At the PBE+D3(BJ) level, ice VIII (H₂O) in I4₁/amd (shear strain of +5.4% between the [110] and [001] directions) shows a m_h* (harmonic average over directions) of 3.506 m_0, a ΔE vs. the undeformed cell of 0.830 meV atom⁻¹ and a shear stress of 0.789 GPa.
At the GLLB-SC level, In₂O₃ in Fdd2 (remark: doubtful) shows a m_h* (harmonic average over directions) of 1.433 m_0.
At the PBE+D3(BJ) level, WMoS₂Se₂ in Pm (+2% (001) biaxial strain) shows a m_h* (harmonic average over directions) of 0.707 m_0, a ΔE vs. the undeformed cell of 11.47 meV atom⁻¹ and an average in-plane stress (tensile positive) of 4.779 GPa.
At the LDA level, CaHgGeSe3 in P-6 shows a m_h* (harmonic average over directions) of 0.771 m_0.
According to PBEsol, BaSrZr₂O₆ in P4/mmm (under an applied pressure of 4.5 GPa) (remark: doubtful) has a m_h* (harmonic average over directions) of 1.192 m_0.
At the PBEsol level, zinc-blende CdSe in F-43m (+1% biaxial strain in the (001) plane) shows a m_h* (harmonic average over directions) of 0.113 m_0, a ΔE vs. the undeformed cell of 0.702 meV atom⁻¹ and an average in-plane stress (tensile positive) of 0.443 GPa. When unstrained CdSe (P63mc) is measured, the hole mass is 0.6 m_e.
At the PBE+D3 level, cubic BAs in F-43m shows a m_h* (harmonic average over directions) of 0.234 m_0.
According to revTPSS, a sheet of ordered GaSe₀.₅S₀.₅ (-1% uniaxial strain along the shortest lattice vector) (remark: doubtful) has a m_h* (harmonic average over directions) of 2.683 m_0.
According to WC, zinc-blende GeC in F-43m has a m_h* (harmonic average over directions) of 0.327 m_0.
At the vdW-DF-cx level, MgGeO2 in P4/nmm (remark: doubtful) shows a m_h* (harmonic average over directions) of 1.588 m_0.
At the PBEsol+D3(BJ) level, MgZn2O3 in Cmc21 (-3% uniaxial strain along [010]) (remark: doubtful) shows a m_h* (harmonic average over directions) of 0.803 m_0.
At the revPBE level, Ga₆P₅As in P4̄m2 (+1% axial strain in the [100] direction) shows a m_h* (harmonic average over directions) of 0.203 m_0.
According to PBEsol, Pb₇Bi₄Se₁₃ in C2/m (+1% axial strain in the [100] direction) has a m_h* (harmonic average over directions) of 1.533 m_0, a ΔE vs. the undeformed cell of 0.369 meV atom⁻¹ and a uniaxial stress (+ tensile, − compressive) of 0.425 GPa.
At the vdW-DF level, RbAgGeF6 in P3m1 (remark: doubtful: it relaxed to a cell whose proportions differ from the given one's by over 8%) shows a m_h* (harmonic average over directions) of 5.896 m_0.
According to PBE+D3(BJ), Cd₅ZnS₆ in R3 has a m_h* (harmonic average over directions) of 0.357 m_0.
At the GLLB-SC level, Zn₆Se₅Te in R3 shows a m_h* (harmonic average over directions) of 0.325 m_0.
At the r2SCAN level, Lu₄AlNbO₁₀ in Cc (-2.4% (100) biaxial strain) (remark: doubtful) shows a m_h* (harmonic average over directions) of 3.782 m_0.
At the PBE+D3(BJ) level, alpha-Bi2SeO5 in Aem2 shows a m_h* (harmonic average over directions) of 1.662 m_0.
At the PBE+D3(BJ) level, In9Ga3Se6TeS5 in P31m (-2% biaxial strain in the (0001) plane) shows a m_h* (harmonic average over directions) of 0.273 m_0, a ΔE vs. the undeformed cell of 6.466 meV atom⁻¹ and an average in-plane stress (tensile positive) of -1.856 GPa.
According to LAK, SiC in P6̄m2 (-2% axial strain in the [11̄00] direction) (remark: doubtful) has a m_h* (harmonic average over directions) of 0.830 m_0. In experiments on unstrained SiC (6H, P63mc), the hole mass is 1 m_e (single overall value).
At the PBE level, Ga₄TeSe₂S in Cm shows a m_h* (harmonic average over directions) of 0.346 m_0.
At the PBEsol level, Cs₂Al₂Br₃Cl₃ in Fmm2 shows a m_h* (harmonic average over directions) of 0.678 m_0.
According to vdW-DF2, CdMnTe₂ in Cm (remark: doubtful) has a m_h* (harmonic average over directions) of 0.316 m_0.
According to r2SCAN, SnPbZrTiO₆ in Imm2 (+2.4% (001) biaxial strain) has a m_h* (harmonic average over directions) of 0.672 m_0, a ΔE vs. the undeformed cell of 8.243 meV atom⁻¹ and an average in-plane stress (tensile positive) of 4.465 GPa.